| Compound | Symmetry | System | Method | Remark | Result |
|---|---|---|---|---|---|
| α-cristobalite SiO2(101) with 4.9 single silanols per nm² | - | Si atom (in a molecule with no bond to the surface; bonded to O and 3 C) of intact adsorbed SiMe3(OEt), coverage 0.61 per nm² | PBEsol ΔSCF on r²SCAN+rVV10 geometries | its lab check passed, but had no case like this | Si 2p3/2 binding energy (referenced to the vacuum level of the adsorbate-free surface, calibrated to one measured line) 106.35 eV; Si 2p3/2 core-level shift with respect to the substrate line -2.05 eV |
| H/Si(100)-(2×1) at one H per dimer atom | - | HfCl4 adsorbed on a full inhibitor layer of butylphosphonic acid (bound by BuPO3H2 + H* → PC4H10O3* + H2; 5.1 per nm²), surface cell area 1.18 nm², p = 10 Pa | transition-state theory on HSE06-D3(BJ)//r²SCAN+rVV10 | not checked against measurements; with estimated vibrations | log10(θ) at adsorption-desorption equilibrium for the intact molecule, 250 °C, reactions ignored -7.8 |
| adsorbate-free Au(111) surface | - | ordered monolayer of the thiol C6HF5S (R-SH → RS* + ½ H2, R = pentafluorophenyl), 3.92 molecules/nm², 2 per cell | rev-vdW-DF2 | this kind of calculation missed its lab check; without the metal adatoms that real thiolates bind; without the herringbone reconstruction | SAM thickness (uncoated surface's top atom to molecules' top atom, H atoms excluded) 7.0 Å |
| surface decomposition of SiH<sub>3</sub>I* to SiH<sub>2</sub>I* + H* on the Si termination of NiSi<sub>2</sub>(111) | - | - | RPBE//rev-vdW-DF2 | the reactant is unbound in this method, so this means little | forward barrier E<sub>a</sub>,fwd, referenced to the adsorbed reactant 0.60 eV |
| L12 ScPd<sub>3</sub> | Pm-3m | - | TASK | not checked against measurements | G/A (ballistic) across (001) 0.525 ×10¹⁵ S/m²; G/A (ballistic) across (110) 0.562 ×10¹⁵ S/m²; G/A (ballistic) across (111) 0.591 ×10¹⁵ S/m²; average Sharvin conductance per unit area over all plane orientations 0.562 ×10¹⁵ S/m² |
| gas-phase reaction [ZnMeCl]2 → 2 ZnMeCl | - | - | PBE0-D3(BJ) | not checked against measurements | enthalpy of dissociation at 298 K 65.7 kJ/mol; entropy of reaction at 298 K and 1 bar 115 J/(mol K) |
| the I2 stacking fault on (0001) in a random hcp Ru0.917Mo0.083 alloy | - | without segregation | r²SCAN | rough | normal expansion of the fault 0.08 Å |
| polar o-HfO<sub>2</sub> with 3.12% of the cations replaced by Ba and 1.56% of the O sites left vacant as compensation | - | (001) film, -1% biaxial strain, Hf<sub>31</sub>BaO<sub>63</sub> SQS cell, homogeneous polarization switching via Pbcm with O crossing the cation planes | r²SCAN | not checked against measurements | polarization switching barrier 163.9 meV per formula unit; energy of the switched state referenced to the as-built state, dopants staying on the same sites -0.1 meV per formula unit; switched charge density along c divided by two (P<sub>s</sub>) 65.2 μC/cm² |
| gaseous Ti(C5Me5)(OMe)3⁻ | - | doublet, anion of: trimethoxo(pentamethylcyclopentadienyl)titanium | ωB97X-D3(BJ) | - | Hirshfeld charge q(Ti) 0.42 e; Hirshfeld charge on the pentamethylcyclopentadienyl ligand -0.37 e; lowest Hirshfeld group charge among the methoxy ligands -0.36 e; most positive Hirshfeld partial charge on a single methoxide ligand -0.35 e; Hirshfeld spin population on the Ti atom 0.84; Hirshfeld spin population on the pentamethylcyclopentadienyl ligand 0.07 |
| beta-Ga<sub>2</sub>O<sub>3</sub> | - | W<sub>Ga</sub>, charge +2, spin 1/2, on the Ga site with 6 O at a mean 2.00 Å, about Cs symmetry, nucleus: Ga with 4 O at 1.81 to 1.93 Å, 3.4 Å from the atom with the most spin | PBEsol on HSE06 geometries | the isotropic part lacks core polarization | isotropic hf interaction constant a of ⁶⁹Ga 12.4 MHz; dipolar hyperfine coupling T(⁶⁹Ga) (A∥ = A<sub>iso</sub> + 2T) 0.43 MHz |
| amorphous In-Ga-Zn oxide (In:Ga:Zn = 2:1:2) | - | metal atom (of those within 4 Å) whose 1s level changes most at an O vacancy (charge +2) | r²SCAN | such values missed their lab check, which had only other elements; a learned potential made the glass; some sites include a lasting rearrangement of the glass | absolute value of C_Q(¹¹⁵In), averaged over 9 In-occupied sites 318 MHz; minimum magnitude of the ¹¹⁵In quadrupolar coupling constant C_Q over 9 In sites 223 MHz; maximum magnitude of the ¹¹⁵In quadrupolar coupling constant C_Q over 9 In sites 635 MHz; site-to-site variation in the absolute ¹¹⁵In quadrupole coupling constant C_Q (1σ, 9 indium sites) 129 MHz; site-averaged magnitude of C_Q for ¹¹⁵In coordinated to 4 O (3 sites) 387 MHz; site-averaged magnitude of C_Q for ¹¹⁵In coordinated to 5 O (4 sites) 287 MHz |
| single Al interstitial in bond-switching amorphous SiO<sub>2</sub> of ordinary density | - | q = +1, cell-to-cell mean | HSE06 on r²SCAN geometries | not checked against measurements; the glass is a bond-switching model; a lower path may be missing | migration barrier over 10 Å from the lowest-energy site 2.04 eV |